1. O vacancy with added H near the amorphous Al2O3/amorphous InGaZnO4 interface, 2.0 Å into the amorphous Al2O3 from interface 2: r2SCAN (remark: one site in one model; a metastable level in HSE06; the passivant doesn't stay bonded at the defect; includes a wider rearrangement of the stack; the same calculation in HSE06 missed its lab check) ε(+2/+1) − E_VBM, a-InGaZnO4 0.91 eV
2. Ga vacancy with added 3 H near the interface of amorphous SiO2 on amorphous InGaZnO4 (model 2), 2.4 Å into the amorphous InGaZnO4 from interface 1: HSE06 (remark: one site in one model; one charge is only metastable; the glass itself may hold the carrier; includes a wider rearrangement of the stack; this method missed its lab check) ε(+1/0) − E_VBM, a-InGaZnO4 -0.01 eV